Simulation summary

r2SCAN meta-GGA run on amorphous InZnO_x (In/Zn = 5/1), In atom (bonded to 5 O; 2.58 Å from the defect) at interstitial H (charge +1; as a hydroxyl; nearest metals In at 2.6 Å, In at 2.7 Å, In at 2.8 Å, In at 2.9 Å and In at 3.1 Å) (remark: such values missed their lab check, which had only other elements; a learned potential made the glass) finished: C_Q (e²qQ/h) of ¹¹⁵In = -201 MHz, EFG asymmetry parameter η = 0.55
HSE06 on r2SCAN geometries run on amorphous In-Ga-Zn oxide (In:Ga:Zn = 4:1:1), In atom (bonded to 5 O; 3.90 Å from the defect) at an O vacancy with one H 3.6 Å away (charge -1; as H on metal; the missing O was bonded to 2 In, 1 Ga and 1 Zn; the metals nearest to the vacant site are Zn at 1.8 Å, In at 1.8 Å, Zn at 2.5 Å, In at 2.7 Å and In at 3.5 Å) (remark: such values missed their lab check, which had only other elements; a learned potential made the glass; it may ionize in a larger cell; metals trap two of the electrons, and in HSE06 such forms are almost never as stable as charge +1) finished: C_Q (e²qQ/h) of ¹¹⁵In = -235 MHz
r2SCAN meta-GGA run on amorphous oxide with a metal composition of In:Ga:Zn = 3:1:1, In atom (bonded to 5 O; 2.47 Å from the defect) at an O vacancy (charge +2; the missing O was bonded to 4 In; nearest metals In at 2.2 Å, In at 2.4 Å, In at 2.5 Å, In at 2.8 Å and Zn at 3.3 Å) (remark: such values missed their lab check, which had only other elements; a learned potential made the glass; includes a lasting rearrangement of the glass) finished: C_Q (e²qQ/h) of ¹¹⁵In = 168 MHz, EFG asymmetry parameter η = 0.56
LAK on r2SCAN geometries run on amorphous InZnO_x (In/Zn = 2/1), In atom (bonded to 5 O; to 6 O without the defect; 2.10 Å from the defect) at an O vacancy with one H 3.1 Å away (charge -1; as H on metal; the missing O was bonded to 3 In; the metals nearest to the vacant site are In at 1.5 Å, In at 2.1 Å, In at 2.4 Å, Zn at 2.4 Å and In at 3.6 Å) (remark: such values missed their lab check, which had only other elements; a learned potential made the glass; it may ionize in a larger cell; metals trap two of the electrons, and in HSE06 such forms are almost never as stable as charge +1; includes a lasting rearrangement of the glass) finished: C_Q (e²qQ/h) of ¹¹⁵In = -270 MHz
r2SCAN meta-GGA run on amorphous oxide with a metal composition of In:Ga:Zn = 10:1:1, In atom (bonded to 6 O at 2.10 to 2.33 Å), sample 5, generated by quenching, no defect introduced (remark: such values missed their lab check, which had only other elements; a learned potential made the glass) finished: C_Q (e²qQ/h) of ¹¹⁵In = -101 MHz, EFG asymmetry parameter η = 0.30
HSE06 on r2SCAN geometries run on amorphous In-Ga oxide (In:Ga = 3:1), In atom (bonded to 6 O; 3.48 Å from the defect) at an O vacancy holding one H (charge +1; as H on metal; the missing O was bonded to 3 In and 1 Ga; nearest metals In at 2.0 Å, In at 2.1 Å, Ga at 2.1 Å, In at 2.7 Å and Ga at 3.7 Å) (remark: such values missed their lab check, which had only other elements; a learned potential made the glass) finished: C_Q (e²qQ/h) of ¹¹⁵In = -158 MHz
r2SCAN meta-GGA run on amorphous In-Ga oxide (In:Ga = 1:5), In atom (bonded to 6 O; 3.77 Å from the defect) at an O vacancy holding one H (charge +1; as H on metal; the missing O was bonded to 1 In and 2 Ga; nearest metals Ga at 1.9 Å, Ga at 2.1 Å, In at 2.2 Å, Ga at 3.6 Å and Ga at 3.6 Å) (remark: such values missed their lab check, which had only other elements; a learned potential made the glass) finished: C_Q (e²qQ/h) of ¹¹⁵In = 340 MHz, EFG asymmetry parameter η = 0.55
r2SCAN meta-GGA run on amorphous In-Ga oxide (In:Ga = 1:1), In atom (bonded to 5 O at 2.08 to 2.33 Å), defect-free, quenched sample 6 (remark: such values missed their lab check, which had only other elements; a learned potential made the glass) finished: C_Q (e²qQ/h) of ¹¹⁵In = -180 MHz, EFG asymmetry parameter η = 0.56
LAK on r2SCAN geometries run on amorphous In-Ga-Zn oxide (In:Ga:Zn = 5:1:6), In atom (bonded to 5 O; 3.91 Å from the defect) at an O vacancy holding one H (charge -1; as H on metal; the missing O was bonded to 2 In and 2 Zn; nearest metals Zn at 2.0 Å, In at 2.0 Å, Zn at 2.2 Å, In at 2.4 Å and Zn at 3.1 Å) (remark: such values missed their lab check, which had only other elements; a learned potential made the glass; it may ionize in a larger cell; metals trap two of the electrons, and in HSE06 such forms are almost never as stable as charge +1) finished: C_Q (e²qQ/h) of ¹¹⁵In = -121 MHz
r2SCAN meta-GGA run on amorphous oxide with a metal composition of In:Ga:Zn = 1:2:1, In atom (bonded to 6 O; 3.76 Å from the defect) at an O vacancy with one H 3.9 Å away (charge -1; as H on metal; the missing O was bonded to 2 Ga and 1 Zn; the metals nearest to the vacant site are Ga at 1.3 Å, Ga at 2.1 Å, In at 2.1 Å, Ga at 3.3 Å and Ga at 3.4 Å) (remark: such values missed their lab check, which had only other elements; a learned potential made the glass; metals trap two of the electrons, and in HSE06 such forms are almost never as stable as charge +1) finished: C_Q (e²qQ/h) of ¹¹⁵In = 225 MHz, EFG asymmetry parameter η = 0.84
HSE06 on r2SCAN geometries run on amorphous InGaO_x (In/Ga = 2/1), In atom (bonded to 5 O; 2.50 Å from the defect) at interstitial H (charge -1; as H on metal; nearest metals Ga at 1.5 Å, In at 2.5 Å, Ga at 2.6 Å, Ga at 3.1 Å and In at 3.4 Å) (remark: such values missed their lab check, which had only other elements; a learned potential made the glass; usually not the lowest form at this charge; includes a lasting rearrangement of the glass) finished: C_Q (e²qQ/h) of ¹¹⁵In = 401 MHz
LAK on r2SCAN geometries run on amorphous oxide with a metal composition of In:Ga:Zn = 2:3:1, In atom (bonded to 6 O; 3.91 Å from the defect) at interstitial H (charge -1; as H on metal; nearest metals In at 1.7 Å, In at 3.0 Å, Ga at 3.1 Å, Ga at 3.3 Å and Ga at 3.6 Å) (remark: such values missed their lab check, which had only other elements; a learned potential made the glass; usually not the lowest form at this charge) finished: C_Q (e²qQ/h) of ¹¹⁵In = -85 MHz
LAK on r2SCAN geometries run on amorphous oxide with a metal composition of In:Ga:Zn = 5:1:3, In atom (bonded to 6 O; 3.84 Å from the defect) at an O vacancy (charge 0; the missing O was bonded to 3 In and 1 Zn; nearest metals Zn at 1.7 Å, In at 2.0 Å, In at 2.2 Å, In at 2.8 Å and Zn at 3.0 Å) (remark: such values missed their lab check, which had only other elements; a learned potential made the glass; it may ionize in a larger cell) finished: C_Q (e²qQ/h) of ¹¹⁵In = -197 MHz
LAK on r2SCAN geometries run on amorphous-phase In₂O₃, In atom (bonded to 5 O; to 6 O without the defect; 3.75 Å from the defect) at an O vacancy (charge +2; the missing O was bonded to 3 In; nearest metals In at 2.3 Å, In at 2.3 Å, In at 2.6 Å, In at 3.0 Å and In at 3.5 Å) (remark: such values missed their lab check, which had only other elements; a learned potential made the glass; includes a lasting rearrangement of the glass) finished: C_Q (e²qQ/h) of ¹¹⁵In = 287 MHz
LAK on r2SCAN geometries run on amorphous oxide with a metal composition of In:Ga:Zn = 3:1:2, In atom (bonded to 6 O; 3.88 Å from the defect) at an O vacancy holding two H (charge +2; as one H on metal and a hydroxyl; the missing O was bonded to 1 In and 2 Zn; nearest metals Zn at 1.9 Å, Zn at 2.0 Å, In at 2.1 Å, In at 3.3 Å and Ga at 3.4 Å) (remark: such values missed their lab check, which had only other elements; a learned potential made the glass) finished: C_Q (e²qQ/h) of ¹¹⁵In = -111 MHz
LAK on r2SCAN geometries run on amorphous oxide with a metal composition of In:Ga:Zn = 4:2:3, In atom (with a share of the trapped electrons; neighbours O at 2.15, 2.16 and 2.20 Å; nearest metal In at 2.88 Å; 2.01 Å from the defect) at an O vacancy with one H 2.8 Å away (charge -1; as H on metal; the missing O was bonded to 3 In; the metals nearest to the vacant site are In at 1.9 Å, In at 2.0 Å, In at 2.5 Å, In at 3.1 Å and In at 3.2 Å) (remark: such values missed their lab check, which had only other elements; a learned potential made the glass; metals trap two of the electrons, and in HSE06 such forms are almost never as stable as charge +1; the sign means little, as η is near 1) finished: C_Q (e²qQ/h) of ¹¹⁵In = -260 MHz, EFG asymmetry parameter η = 0.83
LAK on r2SCAN geometries run on amorphous InZnO_x (In/Zn = 1/3), In atom (bonded to 6 O; 3.99 Å from the defect) at an O vacancy holding two H (charge 0; as two H on metals; the missing O was bonded to 3 In and 1 Zn; nearest metals In at 1.7 Å, Zn at 2.3 Å, In at 2.4 Å, In at 2.7 Å and In at 3.6 Å) (remark: such values missed their lab check, which had only other elements; a learned potential made the glass) finished: C_Q (e²qQ/h) of ¹¹⁵In = -171 MHz
r2SCAN meta-GGA run on amorphous oxide with a metal composition of In:Ga:Zn = 3:2:1, In atom (bonded to 6 O; 2.97 Å from the defect) at interstitial H (charge -1; as a hydroxyl; nearest metals Zn at 2.4 Å, Ga at 2.4 Å, Ga at 2.5 Å, Ga at 2.7 Å and In at 2.9 Å) (remark: such values missed their lab check, which had only other elements; a learned potential made the glass; metals trap two of the electrons, and in HSE06 such forms are almost never as stable as charge +1; includes a lasting rearrangement of the glass) finished: C_Q (e²qQ/h) of ¹¹⁵In = 139 MHz, EFG asymmetry parameter η = 0.41
LAK on r2SCAN geometries run on amorphous oxide with a metal composition of In:Ga:Zn = 2:1:2, In atom (bonded to 6 O; 3.74 Å from the defect) at interstitial H (charge -1; as H on metal; nearest metals Zn at 1.7 Å, Zn at 1.7 Å, In at 3.2 Å, In at 3.2 Å and Zn at 3.5 Å) (remark: such values missed their lab check, which had only other elements; a learned potential made the glass; usually not the lowest form at this charge) finished: C_Q (e²qQ/h) of ¹¹⁵In = 281 MHz
r2SCAN meta-GGA run on amorphous InZnO_x (In/Zn = 1/1), In atom (bonded to 5 O; 3.02 Å from the defect) at interstitial H (charge +1; as a hydroxyl; nearest metals Zn at 2.5 Å, Zn at 2.5 Å, In at 2.7 Å, In at 3.0 Å and In at 3.0 Å) (remark: such values missed their lab check, which had only other elements; a learned potential made the glass) finished: C_Q (e²qQ/h) of ¹¹⁵In = 153 MHz, EFG asymmetry parameter η = 0.69
LAK on r2SCAN geometries run on reduced-density amorphous InGaZnO₄ (ρ = 5.24 g cm⁻³), In atom (bonded to 6 O; 3.64 Å from the defect) at an O vacancy with one H 3.1 Å away (charge -1; as H on metal; the missing O was bonded to 1 In, 2 Ga and 1 Zn; the metals nearest to the vacant site are Zn at 1.6 Å, In at 2.0 Å, Ga at 2.3 Å, In at 3.2 Å and Ga at 3.4 Å) (remark: such values missed their lab check, which had only other elements; a learned potential made the glass; it may ionize in a larger cell; metals trap two of the electrons, and in HSE06 such forms are almost never as stable as charge +1) finished: C_Q (e²qQ/h) of ¹¹⁵In = 266 MHz
HSE06 on r2SCAN geometries run on amorphous oxide with a metal composition of In:Ga:Zn = 1:4:1, In atom (bonded to 6 O at 2.08 to 2.39 Å), sample 8, generated by quenching, no defect introduced (remark: such values missed their lab check, which had only other elements; a learned potential made the glass; the sign means little, as η is near 1) finished: C_Q (e²qQ/h) of ¹¹⁵In = -191 MHz